First-principles data

amorphous Si3N4 with 4.3 NH2 and 4.3 NH per nm², reaction N-H* + SiHCl3 → N-SiCl3* + H2, 1.16 nm² cell / r²SCAN+rVV10 (remark: its edge-sharing tetrahedra may be unusually reactive; one patch of a glass that a learned potential made; other bonds change too; the slab has a lower form) / d(Si–N) of the new bond in the product 1.68 Å / d(H–N) of the new bond in the product 1.01 Å